IrRu₇O₁₆ [Immm, No. 71] by r2SCAN => bulk modulus 264 GPa
Ag₂K₂GeSe₄ [Fddd, No. 70] by DD-r2SCANH with spin-orbit coupling => theoretical band-gap energy 2.5 eV; vs measured: Ag2K2GeSe4 (orthorhombic): band gap 2.0 eV